Calculated properties

We ran LDA on Si substituting for As in InGaAsSb [P4mm] (1 in 8) and found that its DOS near E_F (about ±0.4 eV) is 0.403 states/eV per atom.
We ran optPBE-vdW on Pd₂Ge₃(001) surface [Pnma, #62] (9.5 Å thick film) and found that its work function is 4.71 eV.
When In₇As₆Sb [P1, #1] is calculated with r²SCAN+D3(BJ)-ATM, the calculated energy gap between occupied and unoccupied states is 0.000 eV.
When an atomically thin sheet of ZrICl [C2/m, #12] (2L) is calculated with PET-OMAD-S+D3(BJ) (machine-learned potential), the cleavage energy E_cl is 0.55 J/m².
We ran r2SCAN on a neutral O vacancy (site 1 of 2) in Ba2AgB2O6 [C2/m] (66-atom cell) and found that its DOS near E_F (about ±0.4 eV) is 0.116 states/eV per atom.
When ZrInSn(001) surface [Cmcm, #63] (6.2 Å thick film) is calculated with HSE06 (remark: doubtful: it includes the strain energy of another functional's geometry), the surface energy γ is 1.23 J/m².
When neutral v_Te in ordered InTe₀.₂₅S₀.₇₅ [Pm, #6] (calculated in a cell of 32 atoms) is calculated with HISS, the calculated widest band gap in the vicinity of the Fermi level is 1.924 eV and the calculated energy gap between occupied and unoccupied states is 1.924 eV.
When neutral v_N (site 4 of 4) in Ti₅NbC₂N₄ [P3m1, #156] (calculated in a cell of 48 atoms) is calculated with r2SCAN (remark: doubtful: the cells may differ in a second way, such as a distortion that only some of them made, so their differences needn't come from the stated change), the greatest distance moved by any host atom is 0.130 Å.